Crystal, Space group, Case, Functional, Remark, Surface formation energy [J/m²], experiment
Y5Au2, C2/c, (20-1) surface, DFT-r2SCAN, -, 1.15, -
Y4SiS3, I4/mmm, (001) surface, DFT-r2SCAN, -, 0.78, -
MnCu2Ag, Fm-3m, (111) surface, DFT-r2SCAN, -, 1.55, -
(100) triclinic Li2SbS3 surface, P-1, -, DFT-r2SCAN, -, 0.27, -
(010) monoclinic Na5GaGe2 surface, P2_1/m, -, DFT-r2SCAN, -, 0.33, -
(111) orthorhombic POBr2F surface, Pnma, -, r2SCAN+rVV10, -, 0.10, -
(110) cubic Sr2NiNbO6 surface, Fm-3m, -, DFT-r2SCAN, -, 1.36, -
Ag2MgSnS4, P-42m, (001) surface, DFT-r2SCAN, -, 0.31, -
ZnMoN2, P63mc, (10-15) surface, DFT-r2SCAN, -, 2.19, -
(101) monoclinic Fe13Ge2 surface, C2/m, -, DFT-r2SCAN, -, 2.43, -
(01-15) rhombohedral Bi2Po3 surface, R-3m, -, r2SCAN+rVV10, -, 0.38, -
(11-23) rhombohedral Mn12Ge5 surface, R32, -, DFT-r2SCAN, -, 1.43, -
Mg3MnTe4, P-4m2, (113) surface, DFT-r2SCAN, -, 0.45, -
(100) tetragonal Cs2CoF5 surface, P4/mmm, -, DFT-r2SCAN, may be polar, 0.56, -
(101) monoclinic Bi2WO6 surface, C2/m, -, DFT-r2SCAN, -, 0.52, -
(101) monoclinic MoRu2 surface, C2/m, -, DFT-r2SCAN, -, 2.78, -
(21-30) hexagonal Zr5CuBi3 surface, P6_3/mcm, -, DFT-r2SCAN, -, 1.18, -
(311) cubic C surface, Fd-3m, -, r2SCAN+rVV10, -, 5.08, "C (diamond, Fd-3m): surface energy 5 J/m² (freshly cleaved, rounded value)"
(221) cubic HfOS surface, P2_13, -, r2SCAN+rVV10, -, 1.23, -
(100) defect chalcopyrite HgGa2Se4 surface, -, -, r2SCAN+rVV10, -, 0.55, -
(11-2) monoclinic C4S2F12 surface, P2_1/c, -, r2SCAN+D4, -, 0.10, -
(201) monoclinic As2TeS2 surface, C2/m, -, r2SCAN+rVV10, -, 0.20, -
(001) tetragonal MgTi4Co5 surface, P4/mmm, -, DFT-r2SCAN, -, 1.54, -
(100) cubic AuBe surface, P2_13, -, DFT-r2SCAN, -, 1.15, -
NaAcS2, R-3m, (0001) surface, r2SCAN+rVV10, -, 0.49, -
(001) tetragonal ZrPd15In4 surface, P4/mmm, -, DFT-r2SCAN, -, 1.33, -
(105) tetragonal CaNi2SnAs surface, I4mm, treated as non-magnetic, DFT-r2SCAN, -, 0.79, -
monticellite (CaMgSiO4), Pnma, (121) surface, DFT-r2SCAN, -, 1.37, -
(110) monoclinic K3SiTe3 surface, C2/m, -, DFT-r2SCAN, -, 0.24, -
(110) orthorhombic Rb2VO3 surface, Cmcm, -, DFT-r2SCAN, -, 0.44, -
(331) cubic Sr2FeH6 surface, Fm-3m, treated as non-magnetic, DFT-r2SCAN, -, 0.77, -
(0001) trigonal Al2CS surface, P-3m1, -, DFT-r2SCAN, -, 0.03, -